DFT results

DFT (LDA) run on alpha-TiNBr in Pmmn, -0.75% biaxial strain in the (001) plane finished: E_strain = 1.540 meV per atom, mean in-plane stress σ∥ (positive = tensile) = -1.961 GPa
DFT-PBEsol run on 2H-ScCuO2 in P63/mmc, -1.2% biaxial strain in the (10-10) plane finished: E_strain = 3.926 meV per atom, mean in-plane stress σ∥ (positive = tensile) = -4.229 GPa
PET-MAD-S 1.6 (machine-learned potential) run on AlBN₂ in P3m1, (0001) biaxial strain, ε∥ = +4.5%, ε⊥ = 0 finished: E_strain = 57.83 meV per atom, mean in-plane stress σ∥ (positive = tensile) = 22.31 GPa
PET-OMat-S (machine-learned potential) run on cubic perovskite potassium trifluorozincate, under uniaxial strain of -2.25% in the [001] direction, other dimensions fixed finished: E_strain = 2.906 meV per atom, uniaxial tensile stress (negative in compression) = -3.024 GPa
DFT (LDA) run on SiGe in P3m1, +2.25% shear strain between [1-100] and [0001] finished: E_strain = 1.601 meV per atom, τ_shear = 1.087 GPa
MACE-MPA-0 (machine-learned potential) run on WNb₆ in Fmmm, uniaxial [100] strain of -2.4% finished: E_strain = 6.927 meV per atom, uniaxial tensile stress (negative in compression) = -5.074 GPa
non-SCC DFTB+LJ (tight binding) run on SiC₇ in P4̄3m, under biaxial strain of +1% in the (001) plane finished: E_strain = 3.390 meV per atom, mean in-plane stress σ∥ (positive = tensile) = 7.312 GPa
SevenNet-0 (machine-learned potential) run on ordered MgS₀.₅Te₀.₅ in P3m1, under biaxial strain of +1% in the (0001) plane finished: E_strain = 1.254 meV per atom, mean in-plane stress σ∥ (positive = tensile) = 0.686 GPa
PET-OMat-S (machine-learned potential) run on Ti₄Al₂CN in P3̄m1, under biaxial strain of +2.25% in the (0001) plane finished: E_strain = 12.75 meV per atom, mean in-plane stress σ∥ (positive = tensile) = 6.477 GPa
DFT-r2SCAN run on RuWO₅ in Amm2, under biaxial strain of -1.5% in the (100) plane (remark: doubtful: it includes the strain energy of another functional's geometry) finished: E_strain = 14.49 meV per atom
SCAN run on InGaAsSb in Pmm2, under biaxial strain of +0.75% in the (010) plane finished: E_strain = 0.977 meV per atom, mean in-plane stress σ∥ (positive = tensile) = 0.808 GPa
MACE-MPA-0 (machine-learned potential) run on Sr₂RuSnO₆ in I4/m, uniaxial [110] strain of +1.5% (remark: not the ground state) finished: E_strain = 1.513 meV per atom, uniaxial tensile stress (negative in compression) = 2.407 GPa
SevenNet-0 (machine-learned potential) run on Fe₆SnGe₂Si₃ in P3m1, under uniaxial strain of +3.6% in the [0001] direction, other dimensions fixed finished: E_strain = 13.05 meV per atom, uniaxial tensile stress (negative in compression) = 8.108 GPa
MACE-MPA-0 (machine-learned potential) run on Co₄HfZrSi₄ in Cmmm, uniaxial [010] strain of +3% finished: E_strain = 6.521 meV per atom, uniaxial tensile stress (negative in compression) = 5.174 GPa
PET-OMat-S (machine-learned potential) run on PtPd₂NiGe₄ in Pm, (001) biaxial strain, ε∥ = -2.25%, ε⊥ = 0 finished: E_strain = 15.61 meV per atom, mean in-plane stress σ∥ (positive = tensile) = -7.287 GPa
MACE-MPA-0 (machine-learned potential) run on BiSb (bismuth antimonide) in P2/m, applied [001]–[010] shear of +1.5% finished: E_strain = 0.170 meV per atom, τ_shear = 0.104 GPa